Calculated properties

| Compound | Space group | Method | Enthalpy of formation [eV atom⁻¹] |
|---|---|---|---|
| Ba4Pd2Cu | Cm | DFT (r2SCAN) | -0.33 |
| Ti$_4$ZnAl$_5$ | P4/m | DFT (r2SCAN) | -0.43 |
| MgCuSb | P6$_3$/mmc | DFT (r2SCAN) | -0.15 |
| LuScN2 | R-3m | DFT (r2SCAN) | -2.10 |